First-principles data

Calculations on Mn12Zn3InC4 (Im-3m) with DFT-PBE yield a maximum local moment m_max of 2.05 μ_B, a μ0M of 1.35 T, a magnitude of the spin polarisation P at the Fermi energy of 70 % and an energetic preference for ferromagnetism over the lowest-lying alternative ordering of 15 meV per magnetic atom.

With r²SCAN+U, we obtain for MgMnSi2O6 (C2/c) a maximum local moment m_max of 4.22 μ_B, a μ0M of 0.00 T and an energetic preference for ferromagnetism over the lowest-lying alternative ordering of -1 meV per magnetic atom.

With DFT-PBE, we obtain for Sr2Ru3O10 (C2/m) a maximum local moment m_max of 0.56 μ_B, a μ0M of 0.00 T and an energetic preference for ferromagnetism over the lowest-lying alternative ordering of -15 meV per magnetic atom.

With DFT-r2SCAN, we obtain for chromium(II) bromide (CrBr2) (C2/m) a maximum local moment m_max of 3.54 μ_B, a μ0M of 0.00 T and an energetic preference for ferromagnetism over the lowest-lying alternative ordering of -14 meV per magnetic atom.